WC gives Cs5Sr2As3 (space group I4/mmm) (+1.5% equibiaxial strain in (100)) an energy relative to the unstrained structure of 1.480 meV atom⁻¹ and an average of the two in-plane principal stresses (tension taken as positive) of 0.375 GPa.
DFT-PBEsol gives Fe3Co2Pt (space group P4/mmm) (-2.25% biaxial strain in the (001) plane) (remark: doubtful) an energy relative to the unstrained structure of 3.662 meV atom⁻¹.
PET-OMat-S+D3(BJ) (machine-learned potential) gives GeSi5N8 (space group I-4) (+0.8% equibiaxial strain in (001)) an energy relative to the unstrained structure of 1.399 meV atom⁻¹ and an average of the two in-plane principal stresses (tension taken as positive) of 2.836 GPa.
PET-MAD-S 1.6 (machine-learned potential) predicts that TiWCr2C2 (space group P4mm) (-1.5% uniaxial strain along [110]) has an energy relative to the unstrained structure of 4.208 meV atom⁻¹ and a uniaxial stress (tension positive) of -8.313 GPa.
MEAM (force field) predicts that Co3Cu2 (space group P-3m1) (+1.2% uniaxial strain along [0001]) has an energy relative to the unstrained structure of 1.166 meV atom⁻¹ and a uniaxial stress (tension positive) of 2.733 GPa.
PET-OMAD-S (machine-learned potential) predicts that SiGe2N4 (space group P21/m) (+1% equibiaxial strain in (001)) has an energy relative to the unstrained structure of 2.700 meV atom⁻¹ and an average of the two in-plane principal stresses (tension taken as positive) of 3.625 GPa.
rigid-ion Morse (force field) predicts that Si2GeO6 (space group C2) (+2.4% equibiaxial strain in (001)) has an energy relative to the unstrained structure of 3.478 meV atom⁻¹ and an average of the two in-plane principal stresses (tension taken as positive) of 1.672 GPa.
Stillinger-Weber (force field) predicts that Cd2SSe (space group P3m1) (+1.5% uniaxial strain parallel to [0001]) has an energy relative to the unstrained structure of 1.824 meV atom⁻¹ and a uniaxial stress (tension positive) of 1.552 GPa.
DFT-PBE predicts that w-boron nitride (space group P63mc) (+1.2% equibiaxial strain in (0001)) has an energy relative to the unstrained structure of 4.840 meV atom⁻¹ and an average of the two in-plane principal stresses (tension taken as positive) of 11.93 GPa.
MACE-MPA-0 (machine-learned potential) predicts that Sr2TiSnO6 (space group I4/m) (+1.6% strain along the [100] axis, no transverse cell relaxation) has an energy relative to the unstrained structure of 2.592 meV atom⁻¹ and a uniaxial stress (tension positive) of 3.950 GPa.
DFT-PBEsol gives Pb3Ti2SnO9 (space group P4mm) (-2.4% equibiaxial strain in (001), other strain components zero) an energy relative to the unstrained structure of 19.05 meV atom⁻¹ and an average of the two in-plane principal stresses (tension taken as positive) of -9.994 GPa.
SevenNet-l3i5 (machine-learned potential) gives RhCo (space group P-6m2) (-2.4% equibiaxial strain in (10-10)) an energy relative to the unstrained structure of 15.66 meV atom⁻¹ and an average of the two in-plane principal stresses (tension taken as positive) of -8.711 GPa.
DFT (LDA) gives NiSi3P4 (space group I-42m) (+4.5% uniaxial strain parallel to [110]) an energy relative to the unstrained structure of 16.30 meV atom⁻¹ and a uniaxial stress (tension positive) of 6.602 GPa.
PBE+D4 gives AuBr (space group P42/ncm) (-4.5% uniaxial strain along [100]) an energy relative to the unstrained structure of 2.642 meV atom⁻¹ and a uniaxial stress (tension positive) of -0.679 GPa.
DFT (LDA) gives WSSe (space group P-3m1) (+4.5% [1-100]/[11-20] shear strain) an energy relative to the unstrained structure of 10.93 meV atom⁻¹ and a shearing stress (τ) of 4.245 GPa.
DFT-r2SCAN predicts that a nanosheet of BiTeI (bismuth telluroiodide) (strained +1% along both in-plane axes) has an energy relative to the unstrained structure of 1.081 meV atom⁻¹ and an average in-plane stress (tensile positive) of 0.373 N/m.
DFT-PBEsol predicts that Pb2MgSSe2 (space group Immm) (+3% equibiaxial strain in (010)) has an energy relative to the unstrained structure of 19.46 meV atom⁻¹ and an average of the two in-plane principal stresses (tension taken as positive) of 3.853 GPa.
MACE-MPA-0 (machine-learned potential) predicts that MoP2 (molybdenum diphosphide) (space group C2/m) (-1% uniaxial strain parallel to [010]) has an energy relative to the unstrained structure of 1.079 meV atom⁻¹ and a uniaxial stress (tension positive) of -2.318 GPa.
MACE-MPA-0 (machine-learned potential) predicts that ZnSe (zinc selenide) (+2.4% uniaxial strain parallel to [110]) has an energy relative to the unstrained structure of 2.906 meV atom⁻¹ and a uniaxial stress (tension positive) of 1.612 GPa.
DFT (LDA) gives Sr2AsF (space group P4/mmm) (-2% equibiaxial strain in (001)) an energy relative to the unstrained structure of 10.47 meV atom⁻¹ and an average of the two in-plane principal stresses (tension taken as positive) of -3.553 GPa.
optB88-vdW gives Li4TaBiV2O12 (space group R3) (+2.4% equibiaxial strain in (0001), other strain components zero) (remark: doubtful: it includes the strain energy of another functional's geometry) an energy relative to the unstrained structure of -0.315 meV atom⁻¹.
DFT-PBEsol gives Ca2Nb2O7 (calcium pyroniobate) (space group Fd-3m) (+0.5% equibiaxial strain in (110)) an energy relative to the unstrained structure of 0.579 meV atom⁻¹ and an average of the two in-plane principal stresses (tension taken as positive) of 1.558 GPa.
MACE-MPA-0 (machine-learned potential) predicts that Ge3C (space group P3m1) (+2.25% shear strain between [11-20] and [1-100]) has an energy relative to the unstrained structure of 0.784 meV atom⁻¹ and a shearing stress (τ) of 0.650 GPa.
CHGNet 0.3.0 (machine-learned potential) predicts that Ba2InSbSe5 (space group Cmc21) (-1.5% equibiaxial strain in (001)) has an energy relative to the unstrained structure of 0.871 meV atom⁻¹ and an average of the two in-plane principal stresses (tension taken as positive) of -0.319 GPa.